Calculated properties

DFT-PBEsol run on MgY2 (P4/mmm), Zr replacing Y (Zr_Y) (13-fold site), substituted fraction x = 1/16 finished: substitution energy E_sub = 0.52 eV
DFT (LDA) run on NiGa5 (I4/mcm), Au replacing Ni (Au_Ni), substituted fraction x = 1/4 (remark: doubtful) finished: D(E) averaged from about 0.4 eV below to about 0.4 eV above E_F = 0.235 states/eV per atom
PBEsol+DMFT run on Zr4CoAg (P4/mmm), (110) facet, film 6.8 angstroms in thickness finished: largest long-lived d-shell local moment in the paramagnetic state = 0.585 Bohr magnetons, largest unscreened (instantaneous) d-shell local moment = 1.547 Bohr magnetons, quasiparticle mass enhancement = 1.151
DFT-HSE06 run on HfTa2Nb3C6 (P3m1), neutral missing Ta atom (v_Ta) (site 2 of 2), calculated in a cell of 48 atoms finished: D(E) averaged from about 0.4 eV below to about 0.4 eV above E_F = 0.248 states/eV per atom